DFT results

We ran r2SCAN+U on Cs3MoF8 (space group I-42m) and found that its average Bader charge of Cs is 0.93 e, its average Bader charge of Mo is 2.96 e and its average Bader charge of F is -0.72 e.
We ran r2SCAN on HfRuRhGe (space group I-4m2) and found that its number of 5d electrons per hafnium atom in filled states is 2.9, its hafnium 5d band centre (filled states only, Fermi level at zero) is -3.42 eV, its number of 4d electrons per ruthenium atom in filled states is 7.5, its ruthenium 4d band centre (filled states only, Fermi level at zero) is -2.56 eV, its number of 4d electrons per rhodium atom in filled states is 8.3 and its rhodium 4d band centre (filled states only, Fermi level at zero) is -3.27 eV.